Calculated properties

1. ZrTi<sub>2</sub>Zn<sub>3</sub> [#123]: r2SCAN net magnetic moment 0.00 μB/atom
2. CaNiAs<sub>2</sub>O<sub>7</sub> [#14]: r²SCAN+U net magnetic moment 0.00 μB/atom
3. ordered VGa<sub>0.75</sub>Al<sub>0.25</sub> [#6]: r2SCAN net magnetic moment 0.00 μB/atom
4. Mn<sub>3</sub>GaC<sub>2</sub> [#194]: r2SCAN net magnetic moment 0.00 μB/atom